compound, symmetry, theory, minimum optical phonon frequency ω_min at the Γ point (imaginary modes negative) [cm-1]
MnFe2Co3, Cmmm, MEAM (force field), 28.81